First-principles data

We ran HSE06+D3(BJ) on HfTi2Te5Se in Cc, No. 9 (remark: doubtful: it includes the strain energy of another functional's geometry) and found that its mixing energy relative to HfTi2Se6 and HfTi2Te6 in the P-31c structure is 5.984 meV atom⁻¹. We ran HSE06+D3(BJ) on HfTi2Te2Se4 in C2/c (remark: doubtful: it includes the strain energy of another functional's geometry) and found that its mixing energy relative to HfTi2Se6 and HfTi2Te6 in the P-31c structure is 13.04 meV atom⁻¹.